DFT results

clean Ge(111)-2×2 with adatoms, reaction H2S(g) → SH* + H* (dissociative adsorption; SH goes to the Ge adatom and H to the Ge rest atom) at an adatom and the nearest rest atom (bare Ge and bare Ge), 1.66 nm² cell by r2SCAN+rVV10 => length of the new S-Ge bond in the product 2.26 Å, length of the new H-Ge bond in the product 1.54 Å